Q: What does r²SCAN give for Ba3Au8Sn3 (C2/m)?
A: The electrons per atom (filled shells, Sn 5p) is 3.1 and the band centre from the Fermi level (filled shells, Sn 5p) is -3.04 eV.

Task: estimate the r²SCAN result for Rh6BSb2 (C2/m, No. 12).
Answer: resistivity times mean free path along worst axis 20.4 ×10⁻¹⁶ Ω m²

Task: estimate the r²SCAN result for Ba8Au3 (R-3, No. 148) (remark: metallic, and in good metals electrons carry most of the heat).
Answer: bulk over shear modulus 2.41, longitudinal sound speed 1.97 km/s, transverse sound speed 1.02 km/s, mean sound speed 1.14 km/s, Debye temperature 93 K and minimum lattice thermal conductivity 0.17 W/(m K)

Task: estimate the r²SCAN result for CaCo2Ga3 (Cmcm, No. 63).
Answer: formation energy -0.34 eV per atom